{"compound": "Pd₂AuCuSn₄(101̄0) surface", "space_group": "P3̄m1", "system": "10.7 Å film", "method": "r²SCAN", "average DOS within approximately ±0.2 eV of the Fermi level [states/eV per atom]": 0.481}
{"compound": "Pd₃Se", "space_group": "Cmcm", "method": "TM", "average DOS within approximately ±0.2 eV of the Fermi level [states/eV per atom]": 0.395}
{"compound": "Mg₂Ru₂P(100) surface", "space_group": "P4/mbm", "system": "6.0 Å film", "method": "LDA", "remark": "doubtful", "average DOS within approximately ±0.2 eV of the Fermi level [states/eV per atom]": 0.617}
{"compound": "CaRhCoP₂(100) surface", "space_group": "I4̄m2", "system": "3.9 Å film", "method": "PBEsol", "average DOS within approximately ±0.2 eV of the Fermi level [states/eV per atom]": 0.713, "highest spin moment of any atom [μ_B]": 0.000}
{"compound": "CaYIr", "system": "(110) film, about 7 Å thick, with Mg for the outermost Ca", "method": "SCAN+rVV10", "average DOS within approximately ±0.2 eV of the Fermi level [states/eV per atom]": 0.417}
{"compound": "Fe₂Pd₈Ag", "system": "(100)-oriented slab, about 13 Å thick (on the ordered crystal's own axes), with Ni for the outermost Fe", "method": "r²SCAN", "average DOS within approximately ±0.2 eV of the Fermi level [states/eV per atom]": 0.678, "spin polarization near E_F [%]": -37.18, "highest spin moment of any atom [μ_B]": 3.553}
{"compound": "Cu₂ZnAl₂", "space_group": "Pmmn", "method": "optB86b-vdW", "average DOS within approximately ±0.2 eV of the Fermi level [states/eV per atom]": 0.231}
{"compound": "Ti₄VIr₃(100) surface", "space_group": "I4/mmm", "system": "6.5 Å film", "method": "HSE06", "average DOS within approximately ±0.2 eV of the Fermi level [states/eV per atom]": 0.317, "spin polarization near E_F [%]": 30.13, "highest spin moment of any atom [μ_B]": 2.707}
{"compound": "Ca₅Pd₄Ag(101) surface", "space_group": "P4/mmm", "system": "6.9 Å film", "method": "HSE06", "remark": "doubtful", "average DOS within approximately ±0.2 eV of the Fermi level [states/eV per atom]": 0.383}
{"compound": "MnBSi", "space_group": "P2₁/m", "method": "LDA", "average DOS within approximately ±0.2 eV of the Fermi level [states/eV per atom]": 0.174}
{"compound": "MgIn₂As₂", "system": "(101̄0)-oriented slab, about 10 Å thick (on the ordered crystal's own axes)", "method": "r²SCAN", "remark": "doubtful", "average DOS within approximately ±0.2 eV of the Fermi level [states/eV per atom]": 0.567}
{"compound": "GdIr2Si2", "space_group": "I4/mmm", "system": "(100) surface, 6.1 Å film", "method": "HSE06", "remark": "not the ground state", "average DOS within approximately ±0.2 eV of the Fermi level [states/eV per atom]": 0.363, "spin polarization near E_F [%]": 12.13, "highest spin moment of any atom [μ_B]": 7.175}
{"compound": "Cu8In", "space_group": "I4/mmm", "method": "r²SCAN+D3(BJ)", "average DOS within approximately ±0.2 eV of the Fermi level [states/eV per atom]": 0.300}
{"compound": "BaYPt₂(110) surface", "space_group": "P4/mmm", "system": "5.0 Å film", "method": "HSE12", "remark": "doubtful", "average DOS within approximately ±0.2 eV of the Fermi level [states/eV per atom]": 0.348}
{"compound": "SrRh₂O₆(112̄0) surface", "space_group": "P3̄1m", "system": "10.4 Å film", "method": "PBEsol", "average DOS within approximately ±0.2 eV of the Fermi level [states/eV per atom]": 0.597, "spin polarization near E_F [%]": -13.14, "highest spin moment of any atom [μ_B]": 0.166}
{"compound": "Co₃Ni₈(100) surface", "space_group": "C2/m", "system": "11.3 Å film", "method": "LDA (VWN)", "average DOS within approximately ±0.2 eV of the Fermi level [states/eV per atom]": 1.366, "spin polarization near E_F [%]": -70.83, "highest spin moment of any atom [μ_B]": 1.812}
{"compound": "Y₂Sb", "space_group": "I4/mmm", "method": "HSE06", "average DOS within approximately ±0.2 eV of the Fermi level [states/eV per atom]": 0.947}
{"compound": "K₂NaCdF₆(100) surface", "space_group": "I4/m", "system": "9.0 Å film", "method": "HISS", "remark": "doubtful: the average over energy may be far from the value at the Fermi level itself, and can even change the other way", "average DOS within approximately ±0.2 eV of the Fermi level [states/eV per atom]": 0.820}
{"compound": "ScNiGe(010) surface", "space_group": "Pnma", "system": "6.1 Å film", "method": "r²SCAN", "average DOS within approximately ±0.2 eV of the Fermi level [states/eV per atom]": 0.571}
{"compound": "Hf₃Zr₂Mn", "space_group": "Cmmm", "method": "TM", "average DOS within approximately ±0.2 eV of the Fermi level [states/eV per atom]": 0.627}
{"compound": "Ir", "space_group": "R3̄m", "method": "PBEsol", "average DOS within approximately ±0.2 eV of the Fermi level [states/eV per atom]": 1.037, "average electron speed at the Fermi level [10⁵ m/s]": 5.504}
{"compound": "Zr3NbN3", "space_group": "Cmcm", "system": "(010) surface, 9.0 Å film", "method": "HSE06", "average DOS within approximately ±0.2 eV of the Fermi level [states/eV per atom]": 0.417}
{"compound": "BaAu2", "space_group": "I41/amd", "system": "(110) surface, 9.4 Å film", "method": "r²SCAN+SOC", "remark": "doubtful", "average DOS within approximately ±0.2 eV of the Fermi level [states/eV per atom]": 0.339}
{"compound": "Nb₅Cr₄Al(101) surface", "space_group": "P4/mmm", "system": "12.2 Å film", "method": "r²SCAN", "average DOS within approximately ±0.2 eV of the Fermi level [states/eV per atom]": 0.749, "spin polarization near E_F [%]": -16.10, "highest spin moment of any atom [μ_B]": 3.604}